First-principles data

Q: What does r²SCAN on HSE06 geometries give for In_Al in α-Al₂O₃ (R-3c) (charge +1, spin 1/2, about C1 symmetry, nucleus: O with 4 Al at 1.89 to 2.10 Å, 2.39 Å from the atom with the most spin)?
A: The quadrupole coupling eQVzz/h of ¹⁷O is -3.78 MHz and the net spin on the atom (in its Voronoi cell) is 0.311 electrons.

Task: estimate the PBEsol on HSE06 geometries result for Si_Hf in HfO₂ (Pca2₁) (charge -1, spin 1/2, about C1 symmetry, nucleus: O with 1 Si at 1.70 Å and 2 Hf at 2.09 to 2.24 Å, 1.7 Å from the atom with the most spin) (remark: the electron may be partly the host's own; the sign means little, as η is near 1).
Answer: quadrupole coupling eQVzz/h of ¹⁷O -3.27 MHz

Q: What does r²SCAN on HSE06 geometries give for the Fᵢ–Hᵢ complex in quartz (SiO₂) (P3₂21) (charge -1, spin 1/2, about C1 symmetry, nucleus: O with 2 Si at 1.60 to 1.62 Å, 2.57 Å from the atom with the most spin, the higher in isotropic coupling's size of 2 such) (remark: this charge is never the stable one)?
A: The quadrupole coupling eQVzz/h of ¹⁷O is -5.01 MHz and the net spin on the atom (in its Voronoi cell) is 0.014 electrons.

Q: What does r²SCAN on HSE06 geometries give for V_Sn in tetragonal rutile SnO₂ (charge -3, spin 1/2, about C1 symmetry, nucleus: O with 3 Sn at 2.07 to 2.08 Å, 2.61 Å from the atom with the most spin)?
A: The quadrupole coupling eQVzz/h of ¹⁷O is 5.20 MHz and the net spin on the atom (in its Voronoi cell) is 0.087 electrons.

Q: What does r²SCAN on HSE06 geometries give for a vacancy of Y in cubic Y2O3 (Ia-3) (charge +2, spin 3/2, on the Y site with 6 O at a mean 2.28 Å, about C2 symmetry, nucleus: O with 3 Y at 2.28 to 2.40 Å, with the most spin, mean of 2 alike) (remark: the state is in doubt; the ground state is unsure)?
A: The quadrupole coupling eQVzz/h of ¹⁷O is -14.9 MHz and the net spin on the atom (in its Voronoi cell) is 0.810 electrons.

Q: What does PBEsol on HSE06 geometries give for Cu_Ga in monoclinic Ga₂O₃ (charge 0, spin 1, on the Ga site with 6 O at a mean 2.00 Å, about Cs symmetry, nucleus: O with 3 Ga at 1.87 to 2.08 Å and 1 Cu at 1.98 Å, 1.98 Å from the atom with the most spin) (remark: the sign means little, as η is near 1)?
A: The quadrupole coupling eQVzz/h of ¹⁷O is 2.16 MHz.

Q: What does r²SCAN on HSE06 geometries give for V_In in InGaZnO₄ (P2/m) (Ga and Zn ordered in rows, charge -1, spin 1, on the In site with 6 O at a mean 2.19 Å, about C2h symmetry, nucleus: O with 1 Zn at 2.02 Å and 2 In at 2.23 Å, with the most spin, mean of 2 alike) (remark: this charge is never the stable one)?
A: The quadrupole coupling eQVzz/h of ¹⁷O is -12.4 MHz and the net spin on the atom (in its Voronoi cell) is 0.805 electrons.

Task: estimate the DD-PBE0 on HSE06 geometries result for the Cu_Zn–N_O complex in wurtzite ZnO (charge +2, spin 1, about Cs symmetry, nucleus: O with 4 Zn at 1.92 to 2.02 Å, 3.93 Å from the atom with the most spin).
Answer: quadrupole coupling eQVzz/h of ¹⁷O -0.48 MHz and net spin on the atom (in its Voronoi cell) 0.001 electrons

Q: What does r²SCAN on HSE06 geometries give for O_N in sinoite (Si₂N₂O) (charge 0, spin 1/2, about C1 symmetry, nucleus: O with 2 Si at 1.62 to 1.63 Å, 1.62 Å from the atom with the most spin) (remark: this charge is never the stable one)?
A: The quadrupole coupling eQVzz/h of ¹⁷O is -4.18 MHz and the net spin on the atom (in its Voronoi cell) is 0.088 electrons.

Task: estimate the r²SCAN on HSE06 geometries result for the V_O–Hᵢ complex in monoclinic ZrO₂ (charge -2, spin 1/2, on the O site with 4 Zr at a mean 2.21 Å, about C1 symmetry, nucleus: O with 4 Zr at 2.13 to 2.29 Å, 2.29 Å from the atom with the most spin).
Answer: quadrupole coupling eQVzz/h of ¹⁷O -0.58 MHz and net spin on the atom (in its Voronoi cell) 0.039 electrons

Task: estimate the r²SCAN on HSE06 geometries result for the C_N–Oᵢ complex in beta-Si₃N₄ (charge 0, spin 1/2, on the N site with 3 Si at a mean 1.74 Å, about Cs symmetry, nucleus: O with 1 C at 1.37 Å, part of the defect and with the most spin).
Answer: quadrupole coupling eQVzz/h of ¹⁷O 12.6 MHz and net spin on the atom (in its Voronoi cell) 0.634 electrons

Q: What does HSE give for Cu_Ti in rutile TiO₂ (P4₂/mnm) (charge +2, spin 5/2, about C1 symmetry, nucleus: O with 3 Ti at 1.91 to 2.03 Å, 3.51 Å from the atom with the most spin, mean of 2 alike) (remark: a lower, rearranged state exists; the sign means little, as η is near 1)?
A: The quadrupole coupling eQVzz/h of ¹⁷O is 1.45 MHz and the field-gradient asymmetry η is 0.90.

Q: What does r²SCAN on HSE06 geometries give for Ru on In's site in bixbyite In2O3 (Ia-3) (charge +2, spin 3/2, on the In site with 6 O at a mean 2.18 Å, about S6 symmetry, nucleus: O with 1 Ru at 1.96 Å and 3 In at 2.24 to 2.33 Å, 1.96 Å from the atom with the most spin, mean of 6 alike)?
A: The quadrupole coupling eQVzz/h of ¹⁷O is -3.59 MHz and the net spin on the atom (in its Voronoi cell) is 0.106 electrons.

Task: estimate the r²SCAN on HSE06 geometries result for V_Zr in HfZrO₄ (Pc) (polar orthorhombic phase, Hf and Zr in alternate (001) planes, charge -1, spin 1/2, about C1 symmetry, nucleus: O with 1 O at 1.32 Å and 1 Hf at 2.39 Å, part of the defect and with the most spin) (remark: the state is in doubt).
Answer: quadrupole coupling eQVzz/h of ¹⁷O 16.4 MHz and net spin on the atom (in its Voronoi cell) 0.579 electrons